First-principles data

Q: What does rVV10 give for monoclinic C2HgN2Se2 (P2_1/c, monoclinic) (uniaxial [010] strain of -3%)?
A: The electron effective mass m* is 0.95 m₀.